Computed values

Q: What does r2SCAN with semicore states give for an O atom (bonded to 2 In and 2 Zn at 1.96 to 2.16 Å) in a-InGaZnO$_4$ at a low density of 5.53 g/cm³ (no defects, quench #2) (remark: such values missed their lab check; a learned potential made the glass)?
A: The NQCC C_Q for ¹⁷O is 1.81 MHz.